Calculated properties

We ran LDA on Ga3Al5P5As3 (Cm) (remark: doubtful: it includes the strain energy of another functional's geometry) and found that its E_f is -0.48 eV/atom. We ran SevenNet-0 (machine-learned potential) on 9R-BaRuO3 (R-3m) and found that its E_f is -1.82 eV/atom.